| Formula | Space group | Case | Method | V/N [Å³/atom] |
|---|---|---|---|---|
| LaRhPdAu | Pmmm | - | PET-OMAD-S (machine-learned potential) | 18.5 |
| Zr<sub>4</sub>Ti<sub>3</sub>HfN<sub>2</sub> | Fmmm | - | r²SCAN | 16.9 |
| lanthanum trialuminide | Pmmn | - | r²SCAN | 22.2 |
| Ca<sub>2</sub>BaP<sub>2</sub> | P-3m1 | - | rev-vdW-DF2 | 30.9 |
| Al<sub>3</sub>GaSb<sub>3</sub>As | Pmm2 | - | PBE0-1/3 | 27.3 |
| Ni3Zn3Al | R-3m | - | HSE | 13.1 |
| Cu<sub>2</sub>STe | P-4m2 | - | r2SCAN-L | 21.0 |
| Mo<sub>3</sub>TaW<sub>2</sub> | P2/m | - | SevenNet-0 (machine-learned potential) | 16.4 |
| RhIrRuW | Pmmm | - | HSE | 14.0 |
| NbTa<sub>3</sub>As<sub>4</sub>S<sub>4</sub> | Pm | - | MACE-MPA-0 (machine-learned potential) | 17.8 |
| Ir<sub>2</sub>MoSi<sub>2</sub> | P-3m1 | - | r2SCAN+rVV10 | 14.7 |
| Al5P2As2Sb | R3m | at 6 GPa | LDA | 21.1 |
| Hg4Se3S | Amm2 | -4.5% uniaxial strain along [010] | r²SCAN | 29.7 |
| Zn<sub>3</sub>Hg<sub>4</sub>CdTe<sub>8</sub> | P3m1 | - | OFR2 | 32.0 |
| Ag<sub>2</sub>RbFrTe<sub>2</sub> | C2/m | - | HSE | 37.3 |
| Al<sub>2</sub>In<sub>5</sub>P<sub>4</sub>As<sub>3</sub> | R3m | +1.6% biaxial strain parallel to (0001) | HSE | 25.8 |